Computed values

Hg2Zn3Te5 (R3m) by DFT (LDA) (remark: doubtful: the gap is so narrow that the bands may be crossed or inverted) => calculated bandgap energy 0.08 eV
tetragonal ScRu₂P₂ (I4/mmm), (100) surface plane, 6.0 Å slab by optB86b-vdW => calculated bandgap energy 0.00 eV